DFT results

B3LYP-D4/C-PCM gives the second activated complex formed as water breaks the Si–N bond of Si(NHSiH3)F2-NHSiH3 (a cluster mimicking silicon nitride) with the help of NH3 in an aqueous medium (3 further explicit waters, etchant at 1 mol/L, associative path; at this point: H transfer) a distance between the central Si and the leaving N of 1.813 Å and a modulus of the imaginary frequency ω_i of 975 1/cm.
r2SCAN+rVV10 predicts that the etch step (*O)Si(OH)3 + H2O(g) → *OH + Si(OH)4(g) (H2O breaking the last Si-O back bond; once the site has reacted with 2 H2O) on NH2/OH/NH-terminated a-Si2N2O (1.7, 3.4 and 3.4 groups/nm², respectively) (at the Si that starts bonded to O at 1.62, O at 1.63, O at 1.63 and O at 1.68 Å, whose 1.68 Å bond breaks, 1.18 nm² cell) (remark: this method missed its lab check on barriers; a higher saddle may lie on the way; its edge-sharing tetrahedra may be unusually reactive; one patch of a glass that a learned potential made; one site of one small amorphous model; the surface is metastable, as it has a lower form) has an energy barrier from the adsorbed reactants to the transition state of 1.29 eV and an E(TS) − E(separated reactants) of 0.62 eV.
PBEsol ΔSCF on r2SCAN+rVV10 geometries gives a surface Hf atom (bonded to 3 O and 3 F, and to O of the adsorbate; 2.7 Å below the adsorbate-free surface's top heavy atom) beside intact adsorbed EtOH on amorphous HfO2 with 6.7 F per nm² (coverage 0.84 per nm²) (remark: its lab check passed, but had no case like this; one small patch, and a learned potential made the glass; the surface is metastable, as it has a lower form; its calibration, in a metal, may not carry over; a bond of the surface opens; less sure for a transition metal in a compound) an E_B(Hf 4f7/2) (adsorbate-free surface E_vac = 0, calibrated to one experimental line) of 22.18 eV.
HSE gives lanthanum at the hafnium position next to a silicon-on-hafnium antisite (La_Hf–Si_Hf) in zircon-type HfSiO4 (charge -2, spin 1/2, about C1 symmetry) a spin population summed over all Hf atoms of 0.01 electrons, a spin population summed over all La atoms of 0.00 electrons, a spin population summed over all O atoms of 0.35 electrons and a spin population summed over all Si atoms of 0.64 electrons.
HSE06-D3//r2SCAN+rVV10 gives RuCp2 adsorbed on fluorinated bixbyite Y2O3(111), with 9.3 F per nm² (coverage 0.52 per nm², intact) (remark: not checked against measurements; one of several forms of this termination) an E_ad (negative values indicate attraction to the surface) of -0.71 eV.
r2SCAN+rVV10 gives a free-standing 1H-WSe2 monolayer with one top-face Se monovacancy and a single S atom on the sheet (at the transition state for passing through) (remark: bonds of the sheet break open) a height above the sheet's mid-plane of -2.46 Å, a net Bader charge of sulfur of -0.52 e, a local moment of S in the PAW sphere of 0.00 μB, a smallest separation between the guest sulfur and any selenium atom of the host sheet of 2.16 Å, a smallest separation between the guest sulfur and any tungsten atom of the host sheet of 2.48 Å and a maximum atomic displacement in the sheet of 1.31 Å.
RPBE//rev-vdW-DF2 predicts that the reaction Rh(C2H4)2(acac)* → Rh(CH3C(O)CHC(CH2)O)(C2H4)2* + H* on Rh(111) precovered with 5.1 C2H5 per nm² (1.57 nm² cell, acac: acetylacetonate) (remark: the barrier may be too high, as the path starts above the reactants' lowest state; it binds differently on the clean surface) has a change in transition-state energy from the clean surface, with both energies relative to the gas of 1.81 eV.
HSE06-D3(BJ)//r2SCAN+rVV10 predicts that the etch step CH3Cl(g) → CH3 (on 1 Sb) + Cl (on 1 Ga) (CH3Cl breaking its C-Cl bond) on clean GaSb(110) (1.58 nm² cell) (remark: its k-points omit Γ, so the gap may be too wide) has a calculated HOMO–LUMO gap of the thin slab before the step, including surface states of 1.67 eV, an energy of the highest occupied state of the initial slab, referenced to vacuum of -5.24 eV, an E_LUMO (slab, before reaction, vs. vacuum) of -3.57 eV, a calculated gap between the highest occupied and lowest unoccupied levels of the thin slab at the TS, including surface states of 1.63 eV and a calculated energy gap E_g of the thin slab with its surface states after reaction, before product desorption of 1.59 eV.
r2SCAN+rVV10 gives the band of the bend of OH bonded to Si (mixed with the motion of the slab's own bonds; Si-O stretch of OH bonded to Si; the lower in wavenumber of 2 such; 2 modes per cell) at the reacting site before the step O-HfCl3* + O → O-HfOCl2* + Cl (earlier: HfCl4 binds at O-H and loses Cl as HCl) on hydroxylated α-cristobalite SiO2(101) (single silanols, 4.9 OH/nm²) (1.6 nm² cell) (remark: such values missed their lab check in r2SCAN+rVV10; less sure, as it couples to atoms that were held) an intensity-weighted ⟨ν̃_harm⟩ of 861 1/cm.
LAK with a full core hole on r2SCAN geometries predicts that an O atom (neighbours Ga at 1.90 Å (which has 4 O), Zn at 2.01 Å (4 O), In at 2.08 Å (5 O), Zn at 2.18 Å (5 O)) in amorphous In-Ga-Zn oxide (In:Ga:Zn = 5:1:6) (defect-free, quenched sample 5, 1 eV broadening, energy scale calibrated to ZnO's measured peak) (remark: such values missed their lab check; a learned potential made the glass) has an E_onset (O K-edge, σ = 0.25 Mb) of 532.01 eV, an O K-edge XAS centroid (528–548 eV) of 538.41 eV, an oxygen K-edge absorption peak energy (1st of 2 peaks) of 535.0 eV and an O K-edge absorption peak energy (2nd of 2 peaks) of 540.3 eV.
PBE0-D3(BJ) on r2SCAN+rVV10 geometries gives the reaction As-As + H2 → As-H + H-As of one molecule with one As-As bond in a-As2Se3 (at one 2.54 Å bond picked for a low product, with the attacked As bonded to 2 Se and 1 As, and the leaving As to 2 Se and 1 As at angles of 84° and 114° to the bond) (remark: not checked against measurements; a learned potential made the glass) an energy of the unreacted molecule adjacent to the bond vs. the isolated molecule and guest-free glass of 0.00 eV.
ωB97M-V//ωB97X-D3(BJ) gives the gas-phase dissociative electron attachment e⁻ + Te(NH2)(OtBu) → Te(NH2)⁻ + OtBu (remark: not checked against measurements) an E_th (thermochemical, 0 K) of 0.81 eV.
HSE gives Ga on Al's site next to Li on Al's site in wurtzite AlN (space group P63mc) (charge -1, spin 1/2, about Cs symmetry, nucleus: N with 3 Al at 1.82 to 1.85 Å and 1 Li at 1.95 Å, 3.31 Å from the atom with the most spin, mean of 2 alike) a ¹⁴N principal hyperfine coupling constant (smallest in magnitude) of 0.98 MHz, an intermediate-magnitude principal value of the ¹⁴N hyperfine tensor of 0.98 MHz, a largest-magnitude principal value of the ¹⁴N hyperfine tensor of 6.78 MHz and a core-polarization contribution to the ¹⁴N isotropic hyperfine coupling constant of -1.79 MHz.
RPBE at r2SCAN's lattice predicts that boron at the beryllium position next to boron at the beryllium position (B_Be–B_Be) in wurtzite BeO (space group P6_3mc) (charge -2, C1 symmetry) has a defect bond length d_B-O (shortest) of 1.401 Å and a 2nd shortest B–O bond length at the defect of 1.448 Å.
r²SCAN gives an O atom (bonded to 4 Zn; 3.35 Å from the defect) at an O vacancy (charge 0; the missing O was bonded to 1 In and 3 Zn; nearest metals Zn at 1.7 Å, Zn at 1.9 Å, Zn at 2.0 Å, In at 2.6 Å and Zn at 3.1 Å) in amorphous indium zinc oxide with an atomic In:Zn ratio of 1:5 (remark: such values missed their lab check; a learned potential made the glass; it may ionize in a larger cell) a C_Q(¹⁷O) of -2.36 MHz and an asymmetry η_Q of the quadrupole coupling tensor of 0.64.
DD-RSH-CAM gives bismuth at the selenium position (Bi_Se) in cristobalite-like GeSe2 (space group I-42d) (remark: a charge may not be stable; this method missed its lab check) a most positive stable charge of 3 e.
LAK with a full core hole on r2SCAN geometries predicts that an O atom (neighbours Ga at 1.85 Å (which has 4 O), Zn at 1.93 Å (4 O), In at 2.17 Å (6 O); 3.27 Å from the defect) at an O vacancy (charge 0; the missing O was bonded to 1 Ga and 2 Zn; nearest metals Ga at 1.6 Å, Zn at 1.7 Å, Zn at 2.1 Å, Zn at 2.9 Å and Ga at 3.0 Å) in amorphous InGaZnO4 of low density (5.24 g/cm³) (remark: such values missed their lab check; a learned potential made the glass; includes a lasting rearrangement of the glass) has an E_onset(with defect) − E_onset(without defect) for the same atom's O K-edge absorption of 0.42 eV and an E_centroid(with defect) − E_centroid(without defect) for the same atom's O K-edge absorption of 0.13 eV.
r2SCAN+rVV10 predicts that the etch step (*Ge)(*Si)GeF2 + HF(g) → (*Ge)GeF3 + *SiH (HF breaking the Ge-Si back bond; once the site has reacted with 1 HF) on (100) surface of Si0.5Ge0.5 in the 2×1 reconstruction with one H at each end of every dimer (at the Ge that starts bonded to F at 1.75, F at 1.77, Si at 2.39 and Ge at 2.43 Å, whose 2.39 Å bond breaks, 1.22 nm² cell) (remark: one random arrangement of the alloy) has a dipole change Δμ per cell along the outward surface normal (TS minus starting surface) of -0.13 e Å, a Hirshfeld charge of the reacting Si in the TS of -0.02 e, a Hirshfeld charge of the reacting Ge in the TS of 0.42 e, a Hirshfeld charge of the reacting F in the TS of -0.14 e, a Hirshfeld charge of the reacting H in the TS of 0.04 e and a change in outward dipole moment per cell from the initial surface to the adsorbed products of -0.13 e Å.
transition-state theory on rev-vdW-DF2//r2SCAN+rVV10 predicts that the reaction SiH2Cl2(g) + H* → SiH2Cl* + HCl(g) (exchange with a surface group; the molecule's Si atom gives one of its own H atoms to the leaving group, and takes the surface's) at a surface Sn atom next to Ge on H-covered Ge(001)-2×1 (2.56 nm² cell) (remark: not checked against measurements) has a log₁₀ of the rate of crossing the barrier from the gas, per free site, in s⁻¹, at p = 1 Torr and T = 300 °C of -7.9, a log₁₀ of the rate of crossing the barrier from the gas, per free site, in s⁻¹, at p = 1 Torr and T = 400 °C of -6.3, a log₁₀ of the rate of crossing the barrier from the gas, per free site, in s⁻¹, at p = 1 Torr and T = 500 °C of -5.1, a log10 of the rate constant in s⁻¹ from the adsorbed state at 300 °C of 1.3, a log10 of the rate constant in s⁻¹ from the adsorbed state at 400 °C of 3.1 and a log10 of the rate constant in s⁻¹ from the adsorbed state at 500 °C of 4.4.
HISS predicts that a vacancy next to an oxygen interstitial defect (V_Ge–O_i) in diamond-cubic Ge (space group Fd-3m) (net spin 1 μB at charge -1 and 0 μB at charge -2) (remark: such values missed their lab check) has a relaxation energy in charge state -1, from the equilibrium geometry of charge state -2 of 0.15 eV, a dimensionless Huang–Rhys coupling constant S for the defect relaxing in charge state -1 from its charge -2 geometry of 11, an effective vibrational energy ħΩ of the charge -1 state along the -1/-2 configuration coordinate of 14 meV, a relaxation energy in charge state -2, from the equilibrium geometry of charge state -1 of 0.14 eV, a dimensionless Huang–Rhys coupling constant S for the defect relaxing in charge state -2 from its charge -1 geometry of 11 and an effective vibrational energy ħΩ of the charge -2 state along the -1/-2 configuration coordinate of 13 meV.
r²SCAN gives a nitrogen interstitial defect next to a vacancy on the aluminum sublattice (N_i–V_Al) in Al8Mo3 (space group C2/m) (vacancy on the 4i Al site whose nearest neighbor is Al at 2.65 Å, cell with β = 101°) a point-defect relaxation volume from a 220-site supercell calculation of -0.4 Å³, a d_min(defect–Al) of 1.89 Å and a distance from the N defect atom to the center of the vacant site of 2.16 Å.
RPBE on rescaled PBEsol geometries gives the loosely packed step along the [11-2] direction on the (111) facet of CoSi2 (fluorite structure, unreconstructed, terrace ending in a whole Si-Co-Si layer, one layer high, from the vicinal (597) surface with terraces 13.2 Å wide, third lowest-energy edge termination in PBEsol at midway chemical potentials, whose least coordinated atom is Co with 4 neighbours, with 1 fewer Si atom per period than the crystal and its terraces would have) (remark: such dipoles came out smaller than the few measured ones) a step dipole per period along the edge (positive values lower the work function) of 0.792 D.
HISS gives calcium at the gallium position next to a vacancy on the gallium sublattice (Ca_Ga–V_Ga) in monoclinic Ga2O3 (on the Ga site with 4 O neighbours at a mean 1.84 Å and the Ga site with 6 O neighbours at a mean 2.00 Å, net spin 2 μB at charge +2 and 1 μB at charge +1, in a metastable form at charge +2 and +1) (remark: one charge is never the lowest (negative U); the same atoms are lower as another defect; may be a broken-symmetry spin state; such values missed their lab check) an emission bandwidth at 0 K for electron capture by a center of charge +2 of 0.62 eV.
r²SCAN predicts that a Ga atom (with a share of the trapped electrons; neighbours O at 1.84, 1.92 and 1.99 Å; nearest metal Ga at 2.52 Å; 3.95 Å from the defect) at interstitial H (charge -1; as a hydroxyl; nearest metals Ga at 2.4 Å, Ga at 2.5 Å, Ga at 2.6 Å, Ga at 2.8 Å and Zn at 3.0 Å) in amorphous gallium zinc oxide with an atomic Ga:Zn ratio of 2:1 (remark: a learned potential made the glass; metals trap two of the electrons; includes a lasting rearrangement of the glass) has a change in atomic-sphere s occupancy Δn_s (same atom, with the defect minus without) of 0.11.